Calculated properties

TiNi₅Pt₆ (space group Cmmm)
functional: r2SCAN
volume magnetization μ_0M: 0.37 T
spin polarization of the density of states at the Fermi level: -55 %